According to r²SCAN+rVV10, AgGa [Pm-3m, No. 221] (no spin) has a density of 8.69 g/cm³, a cohesive energy of 2.97 eV/atom and a states at Fermi level of 0.335 per eV per atom. According to r²SCAN+rVV10, Y2Cr2S5 [P21] has a net moment of 0.00 μB/atom.